With PBEsol, we obtain for lanthanum disulfide (P4/nmm) an average DOS within approximately ±0.2 eV of the Fermi level of 0.168 states/eV per atom. Calculations on Ni3CoSi4 (R3) (uniaxial strain ε = -1% along [0001]) with r2SCAN yield an average DOS within approximately ±0.2 eV of the Fermi level of 0.233 states/eV per atom, an energy relative to the unstrained structure of 0.824 meV atom⁻¹ and a tension-positive uniaxial stress of -2.544 GPa. With LAK, we obtain for SbFeO3 (R3m) (uniaxial strain ε = +4.5% along [1-100]) an average DOS within approximately ±0.2 eV of the Fermi level of 0.123 states/eV per atom, a spin polarization P close to the Fermi level of -35.86 % and a largest atomic spin magnetic moment of 4.201 μB. Calculations on SnCuAg2 (Pmm2) (uniaxial strain ε = -1% along [001]) with LDA yield an average DOS within approximately ±0.2 eV of the Fermi level of 0.251 states/eV per atom. Calculations on GeSi4C4Sn (P3m1) (at p = 4 GPa) with PBE yield an average DOS within approximately ±0.2 eV of the Fermi level of 0.188 states/eV per atom. With PW91, we obtain for PdNi2Co3 (P-3m1) an average DOS within approximately ±0.2 eV of the Fermi level of 1.182 states/eV per atom, a spin polarization P close to the Fermi level of -70.60 % and a largest atomic spin magnetic moment of 1.784 μB. With LDA, we obtain for TiSSe (P21/m) an average DOS within approximately ±0.2 eV of the Fermi level of 0.269 states/eV per atom. Calculations on FeMnV2 (P4/mmm) with r2SCAN (remark: doubtful) yield an average DOS within approximately ±0.2 eV of the Fermi level of 0.728 states/eV per atom, a Fermi velocity averaged over the Fermi surface of 3.058 10⁵ m/s, a spin polarization P close to the Fermi level of 42.71 % and a largest atomic spin magnetic moment of 1.718 μB. With LDA, we obtain for YScPb (I4/mmm) an average DOS within approximately ±0.2 eV of the Fermi level of 1.390 states/eV per atom. Calculations on a two-dimensional structure of Mo2ZrS6 (lattice fixed to that of ZrSn2S6) with optB86b-vdW yield an average DOS within approximately ±0.2 eV of the Fermi level of 0.513 states/eV per atom. With PBEsol, we obtain for Sn4NiCo3 (R3) an average DOS within approximately ±0.2 eV of the Fermi level of 0.490 states/eV per atom. Calculations on beta-diniobium nitride (P-31m) with LDA yield an average DOS within approximately ±0.2 eV of the Fermi level of 0.385 states/eV per atom.